Compound  System  Method  Remark  Result
clean Si(100) surface with the p(2×2) buckled-dimer reconstruction  one impact of a neutral 25 eV H atom, incident along the normal, on a line that passes 1.79 Å from Si at the top and 0.84 Å from Si 1.4 Å below the top, slab at 0 K, depths below the host's highest atom, negative above it  r2SCAN molecular dynamics  the pseudopotentials make the closest collision's repulsion too low; one trajectory, not a mean  projectile KE after 60.9 fs 14.88 eV
SiO$_2$(101) (α-cristobalite) with OCH$_3$ at 4.9 per nm²  one impact of a neutral 50 eV Ar atom, incident along the normal, on a line that passes 2.00 Å from H 1.9 Å above the top and 1.51 Å from H 0.6 Å above the top, slab at 0 K, depths below the host's highest atom, negative above it  r2SCAN molecular dynamics  one trajectory, not a mean  projectile KE after 0.8 fs 50.01 eV; projectile KE after 5 fs 49.96 eV; projectile KE after 9.2 fs 49.70 eV; projectile KE after 13.4 fs 49.02 eV; projectile KE after 17.6 fs 47.80 eV; projectile KE after 21.9 fs 46.28 eV
hydroxylated m-HfO$_2$($\bar{1}$11) slab, 2.3 OH nm⁻² terminal and 2.3 OH nm⁻² bridging, after exchanging 3.1 OH per nm² for Cl  one impact of a neutral 25 eV Ar atom, incident along the normal, aimed at a point 0.1 Å from the highest Hf atom, on a line that passes 1.87 Å from O at the top and 0.10 Å from Hf 1.0 Å below the top, slab at 0 K, depths below the host's highest atom, negative above it  r2SCAN molecular dynamics  the total energy wasn't well conserved; one trajectory, not a mean  projectile KE after 36.8 fs 3.77 eV; projectile KE after 47 fs 10.58 eV; projectile KE after 56 fs 10.98 eV; projectile KE after 65 fs 11.06 eV; projectile KE after 74 fs 11.05 eV